Calculated properties

With EAM (force field), we obtain for Zr₄W in #87 an elastic stiffness coefficient c11 of 164.2 GPa, an elastic stiffness coefficient c12 of 52.68 GPa, an elastic stiffness coefficient c13 of 112.1 GPa, an elastic stiffness coefficient c33 of 178.5 GPa and an elastic stiffness coefficient c44 of 75.74 GPa. With PET-OMAD-S (machine-learned potential), we obtain for CdSnSeTe in #160 an elastic stiffness coefficient c11 of 42.14 GPa, an elastic stiffness coefficient c12 of 23.51 GPa, an elastic stiffness coefficient c13 of 16.55 GPa, an elastic stiffness coefficient c33 of 42.95 GPa and an elastic stiffness coefficient c44 of -14.10 GPa. Calculations on CuSi₂ in #225 with MACE-MPA-0 (machine-learned potential) yield an elastic stiffness coefficient c11 of 97.78 GPa, an elastic stiffness coefficient c12 of 86.69 GPa and an elastic stiffness coefficient c44 of -24.97 GPa. Calculations on Pb₂SnGeP₄ in #82 with optB88-vdW (remark: doubtful: the cell is unstable against strain in DFT) yield an elastic stiffness coefficient c11 of 95.46 GPa, an elastic stiffness coefficient c12 of 45.74 GPa, an elastic stiffness coefficient c13 of 33.75 GPa, an elastic stiffness coefficient c33 of 29.75 GPa and an elastic stiffness coefficient c44 of 18.05 GPa. With PBEsol, we obtain for Cu₂TiF₆ in #162 (remark: doubtful: the cell is unstable against strain in DFT) an elastic stiffness coefficient c11 of 95.49 GPa, an elastic stiffness coefficient c12 of 83.32 GPa, an elastic stiffness coefficient c13 of 84.91 GPa, an elastic stiffness coefficient c33 of 122.9 GPa and an elastic stiffness coefficient c44 of -32.95 GPa. Calculations on ZnAu₂Sn in #225 with HSE06 (remark: doubtful: the cell is unstable against strain in DFT) yield an elastic stiffness coefficient c11 of 77.99 GPa, an elastic stiffness coefficient c12 of 92.03 GPa and an elastic stiffness coefficient c44 of -35.02 GPa. With PBEsol, we obtain for Li5PO in P4/mmm (remark: doubtful: the cell is unstable against strain in DFT) an elastic stiffness coefficient c11 of 123.6 GPa, an elastic stiffness coefficient c12 of 17.34 GPa, an elastic stiffness coefficient c13 of 25.41 GPa, an elastic stiffness coefficient c33 of 99.62 GPa and an elastic stiffness coefficient c44 of -21.43 GPa. With PBEsol, we obtain for Ag₂CuAl₃ in #164 (remark: doubtful: the cell is unstable against strain in DFT) an elastic stiffness coefficient c11 of 101.3 GPa, an elastic stiffness coefficient c12 of 117.5 GPa, an elastic stiffness coefficient c13 of 95.37 GPa, an elastic stiffness coefficient c33 of 121.6 GPa and an elastic stiffness coefficient c44 of -20.03 GPa. With PET-OMAD-S (machine-learned potential), we obtain for NaIn₃P₂Te₂ in #115 (remark: doubtful: the cell is unstable against strain in DFT) an elastic stiffness coefficient c11 of 67.05 GPa, an elastic stiffness coefficient c12 of 15.46 GPa, an elastic stiffness coefficient c13 of 28.46 GPa, an elastic stiffness coefficient c33 of 55.69 GPa and an elastic stiffness coefficient c44 of -7.55 GPa. With PBEsol, we obtain for Li2AgIrCl6 in P-3m1 (remark: doubtful: the cell is unstable against strain in DFT) an elastic stiffness coefficient c11 of 7.76 GPa, an elastic stiffness coefficient c12 of 19.40 GPa, an elastic stiffness coefficient c13 of 2.17 GPa, an elastic stiffness coefficient c33 of 27.38 GPa and an elastic stiffness coefficient c44 of -5.28 GPa. Calculations on SrMg2P2 in I4/mmm with PET-OMat-S (machine-learned potential) yield an elastic stiffness coefficient c11 of 119.1 GPa, an elastic stiffness coefficient c12 of 4.84 GPa, an elastic stiffness coefficient c13 of 14.49 GPa, an elastic stiffness coefficient c33 of 87.37 GPa and an elastic stiffness coefficient c44 of -0.77 GPa. With PBEsol, we obtain for Ca2SiTe4 in I-42m (remark: doubtful: the cell is unstable against strain in DFT) an elastic stiffness coefficient c11 of 24.82 GPa, an elastic stiffness coefficient c12 of 6.43 GPa, an elastic stiffness coefficient c13 of 4.84 GPa, an elastic stiffness coefficient c33 of 8.37 GPa and an elastic stiffness coefficient c44 of -3.97 GPa.